First-principles data

LAK on r2SCAN geometries predicts that an O atom (bonded to 1 In and 3 Zn; 2.56 Å from the defect) at an O vacancy (charge +2; the missing O was bonded to 3 In and 1 Zn; nearest metals In at 2.2 Å, Zn at 2.3 Å, In at 2.4 Å, In at 2.6 Å and Ga at 3.1 Å) in InGaZnO4 (amorphous) (remark: such values missed their lab check; a learned potential made the glass) has a quadrupole coupling C_Q of ¹⁷O of -2.13 MHz.